DFT results

Formula  System  Method  Remark  Defect-induced In 3d BE shift in the initial-state approximation (one atom, 2.6 Å from the defect center) [eV]  Defect-induced O 1s BE shift in the initial-state approximation (one atom, 2.9 Å from the defect center) [eV]  Defect-induced O 1s BE shift in the initial-state approximation (one atom, 3.0 Å from the defect center) [eV]  Defect-induced O 1s BE shift in the initial-state approximation (one atom, 3.1 Å from the defect center) [eV]  Initial-state O 1s BE shift due to the defect for the atom with the 3rd highest of 3 distinct values 3.3 Å from its center [eV]  Initial-state contribution to the defect-induced O 1s binding-energy shift ΔEB of an individual atom 3.3 Å from the defect center (algebraically 2nd highest of 3 distinct shifts at that distance) [eV]
amorphous HfO2 on amorphous In2O3  O vacancy (charge +2; at the interface; nearest its centre are O at 1.9 Å, O at 2.0 Å and O at 2.3 Å) in a stack  PBEsol on HSE06 geometries  atoms' shifts narrowly missed their lab check; one small model of the interface; includes a wider rearrangement of the stack  0.41  0.23  0.30  0.56  0.20  0.28